Calculated properties

Formula; Space group; Case; Method; Remark; E_f [eV atom⁻¹]; lab value
InGaAlAs3; No. 156; -; DFT (r2SCAN); -; -0.47; -
BiSbSeTe2; No. 10; -; PET-OMat-S+D3(BJ) (machine-learned potential); -; -0.25; -
ZrNiGe2; No. 31; -; rSCAN; doubtful: it includes the strain energy of another functional's geometry; -0.45; -
Sc3RuC4; No. 71; -; DFT (r2SCAN); -; -0.66; -
GeGa2Te4; R3m; sheet, 1 layer; SevenNet-l3i5 (machine-learned potential); doubtful: it includes the strain energy of another functional's geometry; -0.15; -
Al2CS; R3m; -; DFT (PBE); -; -0.48; -
MgHgZnTe3; No. 156; -; DFT (r2SCAN); -; -0.58; -
PdAu2Cu3Sn6; R3; -; TPSS; doubtful: it includes the strain energy of another functional's geometry; -0.17; -
wurtzite LiCl; -; -; DFT (PBEsol); doubtful: it includes the strain energy of another functional's geometry; -1.86; LiCl (cubic, Fm-3m): formation enthalpy = -408.8 kJ/mol, or -2.118 eV/atom (298 K)
ordered In1.5Al0.5O3; No. 146; -; PBEsol+D3(BJ); doubtful: it includes the strain energy of another functional's geometry; -2.01; -
ScHgGaO4; R3m; -; DFT (LDA); doubtful: it includes the strain energy of another functional's geometry; -2.30; -
Pt2Co2Ga3Al3; No. 6; -; DFT (PBE); -; -0.57; -
GeSSe; No. 9; -; DFT (PBEsol); -; -0.28; -
PbCdSnTe3; No. 8; -; PET-OMat-S (machine-learned potential); -; -0.33; -
Zr2AlSb; Pmn21; -; PET-MAD-S 1.6 (machine-learned potential); -; -0.65; -
La3YAl4O12; No. 229; -; DFT (PBEsol); -; -3.39; -